Simulation summary

## [Ru(SO$_{4}$)(H$_{2}$O)$_{5}$](aq), octahedral, singlet, ligand bound by 1 sulfuryl O; ligand, in any protonation state: sulfate
B3LYP-D4/C-PCM with no outer waters results
remark: a structure keeps a stray imaginary mode
O-H bond length of the most positive H: 0.972 Å
zero-point energy: 379.5 kJ/mol
coordination number of Ru: 6